compound, space group, system, functional, remark, result
Ir (iridium), Fm-3m, "random distribution of Nb on the Ir sublattice, 5.8 defects per 100 lattice sites", LDA on PBEsol geometries, -, density of states at the Fermi level 0.85 states/(eV atom)
CuAl2 (copper dialuminide), I4/mcm, "random distribution of Mg on the Al sublattice, concentration 4% on the aluminum sublattice, 2.9 per 100 sites overall", LDA on PBEsol geometries, -, density of states at the Fermi level 0.34 states/(eV atom)
Mo (molybdenum), Im-3m, "random distribution of Br on the Mo sublattice, 3.0 defects per 100 lattice sites", LDA on PBEsol geometries, -, density of states at the Fermi level 0.61 states/(eV atom)
PtAl2, Fm-3m, "free-standing 1.08 nm thick (100) film, 7 atomic layers, both faces Al-terminated", r2SCAN meta-GGA, -, density of states at the Fermi level 0.501 states/(eV atom)
IrSi (iridium monosilicide), Pnma, "freestanding NW (wire axis ∥ [100], D = 0.81 nm), 20-atom Ir10Si10 repeat unit", RPBE on rescaled r2SCAN geometries, partly reconstructed from the ideal cut, "density of states at the Fermi level (broadened, with the Fermi level inside its gap) 0.330 states/(eV atom)"
Os2Al3, I4/mmm, "free-standing 0.36 nm thick (101) film, 6 atomic layers, both faces Al-terminated and cut 0.59 Å above the next Al layer", PBEsol + non-self-consistent spin-orbit coupling on rescaled r2SCAN geometries, -, density of states at the Fermi level 0.531 states/(eV atom)
Mo3Si (trimolybdenum silicide), Pm-3n, "randomly distributed O interstitials, 6.2 defects per 100 lattice sites", r2SCAN on PBEsol geometries, the interstitials may not be on their most stable site; not fully relaxed, density of states at the Fermi level 0.47 states/(eV atom)
Ru, P63/mmc, "randomly placed Hf atoms on Ru sites, 12.0 per 100 lattice sites", DFT (PBEsol), -, density of states at the Fermi level 0.85 states/(eV atom)
TaN (tantalum nitride), Fm-3m, "freestanding NW (wire axis ∥ [100], D = 0.99 nm), 32-atom Ta16N16 repeat unit", RPBE on rescaled r2SCAN geometries, functionals differ widely on its moments, density of states at the Fermi level 0.677 states/(eV atom)
Al3Ni2, P-3m1, "randomly distributed O interstitials, 6.0 per 100 lattice sites, begun near sites of Ni, with those atoms pushed between the sites instead", LDA on PBEsol geometries, not fully relaxed, density of states at the Fermi level 0.31 states/(eV atom)
Pt2Al3, P-3m1, "free-standing 1.04 nm thick (0001) film, 10 atomic layers, both faces Al-terminated and cut 0.97 Å above the next Pt layer", RPBE on rescaled r2SCAN geometries, -, density of states at the Fermi level 0.225 states/(eV atom)
Pt2Si (diplatinum silicide), I4/mmm, "unsupported (001) film with a thickness of 0.7 nm, made, 5-atomic-layer slab with two Si-terminated surfaces", PBEsol on rescaled r2SCAN geometries, -, density of states at the Fermi level 0.420 states/(eV atom)